amorphous Ga-Zn-O with Ga:Zn = 1:5, O atom (bonded to 1 Ga and 3 Zn at 1.88 to 2.08 Å) (the higher in coupling of 2 such), non-defective cell, melt-quench realization 5
functional: HSE06 on r2SCAN geometries
remark: such values missed their lab check; a learned potential made the glass
¹⁷O quadrupolar coupling constant C_Q: 2.37 MHz

gas-phase ion-pair formation e⁻ + Ti(tBu)(OMe)3 → Ti(OMe)3⁻ + tBu⁺ + e⁻
functional: B2GP-PLYP-D3(BJ)//ωB97X-D3(BJ)
remark: not checked against measurements
minimum energy thermochemically required for the reaction at 0 K: 8.95 eV